DFT results

DFT-PBEsol gives the (110) surface plane of HfIn3Sc2 in P4/mmm (thickness t = 6.7 Å) a work function of 3.90 eV.
DFT-r2SCAN gives the (110) surface plane of AlTa in I4_1/amd (thickness t = 11.1 Å) a surface energy of 2.42 J/m2.
GW (G₀W₀@r²SCAN) gives a Zn substitutional on Mo in ε-MoO3 (with 12.5% zinc) a calculated widest gap near the Fermi level of 1.360 eV and a calculated gap between filled and empty levels of 1.055 eV. In the lab, undoped MoO3 (Pnma) shows a band gap of 2.9 eV (direct).
DFT-r2SCAN gives a neutral vacant Se site (next to 2 Ba and 4 Ca) in Ba3CaSe4 in P4/mmm (32-atom simulation cell, with respect to the elemental phases) a defect formation energy of 4.81 eV.
DFT-PBEsol predicts that the (010) surface plane of NbPRu in Pnma (thickness t = 7.4 Å) has a work function of 4.54 eV.
DFT-PBEsol predicts that Cu substituting for Fe in FeCo5 in P-62m (1 in 6) has a density of states within about 0.4 eV of the Fermi level of 1.147 states/eV per atom, a spin polarisation near the Fermi level of -37.93 %, a net spin moment of the cell of 59.6 μB and a largest spin moment on one atom of 2.471 μB.
DFT-r2SCAN predicts that the (100) surface plane of CaIrRhSn2 in P4/nmm (thickness t = 8.8 Å) has a mean distance to the nearest neighbour of 2.698 Å, a distance between the film's outermost nuclei of 7.194 Å and a shortest distance between two atoms of 2.565 Å.
DFT-r2SCAN predicts that Al2Cu2PtRhTi2 in P-4m2 has a lattice constant a of 4.294 Å and a lattice constant c of 6.095 Å.
DFT (LDA) predicts that a Si substitutional on P (site 2 of 5) in AlIn5P5Sb in P3m1 (1 out of 15) (remark: doubtful: it includes the strain energy of another functional's geometry) has a substitution energy of 1.51 eV.
HISS gives a Li substitutional on Ga (site 2 of 2) in GaPd2Sr in C2/m (1 out of 9) a density of states within about 0.4 eV of the Fermi level of 0.317 states/eV per atom.
TASK predicts that P substituting for S in GaSF in Pnnm (1 in 8) has a net spin moment of the cell of 1 μB and a largest spin moment on one atom of 0.454 μB.
DFT-HSE06 gives a neutral vacant S site in tavorite-type FLiNiO4S (32-atom simulation cell, with respect to the elemental phases) a defect formation energy of 10.04 eV.